Formula  Space group  System  Theory  Remark  Result
TiVW2N2  No. 44  -  PBEsol  -  minimum optical phonon frequency ω_min at the Γ point (imaginary modes negative) 144.4 1/cm; total EPC strength λ 0.453; electron mean free path (EMFP) at room temperature 4.583 nm
TaPt  No. 63  under biaxial strain of +3% in the (010) plane, other dimensions fixed  PBEsol  -  minimum optical phonon frequency ω_min at the Γ point (imaginary modes negative) 69.74 1/cm
AuCuIn2Te4  I-42m  -  PET-OMAD-S+D3(BJ) (machine-learned potential)  -  minimum optical phonon frequency ω_min at the Γ point (imaginary modes negative) 19.49 1/cm
ScZrRhCu  F-43m  +1.5% biaxial strain in the (001) plane  r2SCAN  -  minimum optical phonon frequency ω_min at the Γ point (imaginary modes negative) 72.39 1/cm
YCuSn  No. 186  keeping the YAuSn lattice  SevenNet-l3i5 (machine-learned potential)  -  minimum optical phonon frequency ω_min at the Γ point (imaginary modes negative) 77.02 1/cm
PtPd3  Cmmm  -  LDA  -  minimum optical phonon frequency ω_min at the Γ point (imaginary modes negative) 107.0 1/cm
In4GaP2Sb3  No. 160  -  PBEsol  -  minimum optical phonon frequency ω_min at the Γ point (imaginary modes negative) 26.53 1/cm
Mg2Zn2S3Te  R3m  -  r2SCAN  -  minimum optical phonon frequency ω_min at the Γ point (imaginary modes negative) 34.48 1/cm
Pb2HgSn3Se6  C2/m  -  r2SCAN  -  minimum optical phonon frequency ω_min at the Γ point (imaginary modes negative) -37.04 1/cm
wurtzite ZnO  P63mc  +1.2% biaxial strain in the (10-10) plane  HSE06  -  minimum optical phonon frequency ω_min at the Γ point (imaginary modes negative) 98.30 1/cm
HfPt2Si2  I4/mmm  -  r2SCAN  -  minimum optical phonon frequency ω_min at the Γ point (imaginary modes negative) -72.49 1/cm
Sr6AlFeO2  No. 225  ε_[111] = -0.5%, uniaxial  r2SCAN  doubtful: the cell isn't fully relaxed  minimum optical phonon frequency ω_min at the Γ point (imaginary modes negative) -113.1 1/cm
MgAg2SnTe4  No. 82  -  HSE06  -  minimum optical phonon frequency ω_min at the Γ point (imaginary modes negative) 30.83 1/cm
C4F12P2  P-1  at 1 GPa  PET-MAD-S 1.6+D3(BJ) (machine-learned potential)  -  minimum optical phonon frequency ω_min at the Γ point (imaginary modes negative) 20.59 1/cm
OsOBr2  No. 71  keeping the OsOCl2 lattice  r2SCAN+D3(BJ)  -  minimum optical phonon frequency ω_min at the Γ point (imaginary modes negative) 102.5 1/cm
NiAl  No. 194  -  PBEsol  -  minimum optical phonon frequency ω_min at the Γ point (imaginary modes negative) 215.5 1/cm
Ba3Sc2Cu2O5Se2  No. 139  keeping the Ba3Sc2Cu2O5S2 lattice  r2SCAN  -  minimum optical phonon frequency ω_min at the Γ point (imaginary modes negative) 27.13 1/cm
Cs3AuI2  No. 139  -  PBEsol  -  minimum optical phonon frequency ω_min at the Γ point (imaginary modes negative) 15.98 1/cm
Cd2Al2Se5  No. 164  keeping the Mg2Al2Se5 lattice  HSE06+D3  -  minimum optical phonon frequency ω_min at the Γ point (imaginary modes negative) 36.26 1/cm
As2SSe2  R-3m  -  vdW-DF-cx  -  minimum optical phonon frequency ω_min at the Γ point (imaginary modes negative) 64.38 1/cm
TiPtZnIn  No. 216  -  MACE-MPA-0 (machine-learned potential)  -  minimum optical phonon frequency ω_min at the Γ point (imaginary modes negative) 94.74 1/cm
Cu2HgZrSe2Te2  No. 42  +2% isotropic strain within the (100) plane  r2SCAN  -  minimum optical phonon frequency ω_min at the Γ point (imaginary modes negative) 25.19 1/cm
CaLaCoGa  No. 216  -  PBEsol  not the ground state  minimum optical phonon frequency ω_min at the Γ point (imaginary modes negative) 61.59 1/cm
ZrW2S5Se  No. 8  at 4.5 gigapascals  r2SCAN+rVV10  -  minimum optical phonon frequency ω_min at the Γ point (imaginary modes negative) 54.03 1/cm